According to DD-r2SCANH, Zn2Al3InSi2N8 (C2) has a calculated energy gap of 4.66 eV.

According to DFT-r2SCAN, the (110) surface of Ir2Ni5Ga (Fmmm) (10.4 Å film) has a surface formation energy of 2.04 J/m^2.

According to DFT-HSE06, the (001) surface of Ti-Cu-Ga compound Ti₃CuGa₃ (C2/m) (thickness t = 13.4 Å) has a work function of 4.26 eV.

At the MS-PBEl level, the (001) surface of scandium iridium oxide (ScIrO₄) (P2₁/c) (thickness t = 10.6 Å) shows a work function of 5.39 eV.

According to r2SCAN0, Cr substituting for In in InGaZnO4 (R3m) (1 in 4) has a calculated largest energy gap near the Fermi level of 4.439 eV, a calculated energy gap between occupied and unoccupied states of 4.439 eV, a net magnetic moment of the simulation cell (spin only) of 3 μB and a largest local magnetic moment (spin contribution) of 2.694 μB. Experimentally, undoped InGaZnO4 (R-3m) has a band gap of 3.5 eV (single crystal).

According to M05, Zn substituting for Ga (site 1 of 2) in Sc3GaO6 (R-3) (1 in 4) has a calculated largest energy gap near the Fermi level of 5.233 eV, a net magnetic moment of the simulation cell (spin only) of 1 μB and a largest local magnetic moment (spin contribution) of 0.153 μB.

According to BEEF-vdW, the (101) surface of RuCu2Al3 (P4/mmm) (14.2 Å film) (remark: doubtful: it includes the strain energy of another functional's geometry) has a surface formation energy of 1.91 J/m^2.

At the DFT-r2SCAN level, the (112̄0) surface of Ca₂Au₂AsSb (P3m1) (thickness t = 4.5 Å) (remark: doubtful: it includes the strain energy of another functional's geometry) shows a surface formation energy of 0.76 J/m^2.